Task: estimate the DFT-r2SCAN result for a (10-11) slab of Mg4Zn7Al10 (space group P-3).
Answer: surface formation energy 0.9 J/m^2

Q: What does DFT-HSE06 give for Al3BC3 (space group P-3c1)?
A: The computed energy band gap is 2.6 eV.

Q: What does DFT-HSE06 give for Gd3Be2AlO8 (space group P21/c)?
A: The computed Eg^dir is 6.06 eV.

Task: estimate the DFT-r2SCAN result for ScS (space group R3m).
Answer: mass per unit volume 3.58 g/cm3, energy above the convex hull of competing phases 40 meV/atom, atomisation energy per atom 5.56 eV atom⁻¹ and D(EF) 0.22 per eV per atom
Experimentally, ScS (NaCl type, Fm-3m) has a density of 3.66 g/cm³ (298 K).

Q: What does DFT-r2SCAN give for a (100) slab of ZrPt12 (space group I4/mmm) (remark: perhaps lowered by a distortion)?
A: The surface formation energy is 1.2 J/m^2.

Task: estimate the r2SCAN+rVV10 result for a (001) slab of CsScTe4 (space group P4/nbm).
Answer: ionization potential 0.8 eV

Task: estimate the HSE06, of the electrons alone, at long wavelengths result for BaLa6O4(PO4)4 (space group P-1).
Answer: refraction index 1.798 and optical birefringence 0.052

Q: What does DFT-r2SCAN give for WO3 (space group P-3)?
A: The mass per unit volume is 4.48 g/cm3, the energy above the convex hull of competing phases is 82 meV/atom and the atomisation energy per atom is 6.35 eV atom⁻¹.
As measured, WO3 (P21/c) has a cohesive energy of 2439.8 kJ/mol (enthalpy of atomisation at 298.15 K). As measured, WO3 (monoclinic, P21/c) has a density of 7.2 g/cm³.

Q: What does DFT-r2SCAN give for TiGa2Al2 (space group Cmcm)?
A: The ΔEf is -0.3 eV atom⁻¹.

Q: What does DFT-r2SCAN give for KLa12Sn2MoO24 (space group R-3)?
A: The ΔEf is -3.2 eV atom⁻¹.

Task: estimate the r2SCAN+U result for WAs2O7 (space group C2).
Answer: incompressibility 23 GPa

Q: What does DFT-PBEsol give for Ta (space group P2/m)?
A: The incompressibility is 206 GPa.
In experiments on Ta (bcc, Im-3m), the bulk modulus is 200 GPa.